Calculated properties

Crystal, Space group, Theory, Remark, Magnetization M [μB per atom]
monoclinic Mo2SiO7, P21, r2SCAN+rVV10, -, 0.00
CuHgO2, C2/m, r2SCAN+U, -, 0.00
orthorhombic Hf2TiO5, Cmcm, r2SCAN+U, the magnetic order is undecided, 0.25
monoclinic La2SiO4, Pm, r²SCAN, -, 0.00
Zr9CoPd8CuPb9, I-4m2, r²SCAN, the magnetic order is undecided, 0.06
monoclinic Sc4Mn, C2/m, r²SCAN, -, 0.00
monoclinic YMo2N5, C2, r²SCAN, -, 0.00
monoclinic CeScCdH7, C2/m, r²SCAN, the magnetic order is undecided, 0.08
monoclinic DyVO4, P21/c, r²SCAN, 4f moments left out, 0.00
ReN, Pm-3m, r²SCAN, -, 0.00
monoclinic Cr2WSe5, C2/m, r2SCAN+rVV10, -, 0.00
tetragonal Ca2CrMn2P2O2, I4/mmm, r²SCAN, -, 0.00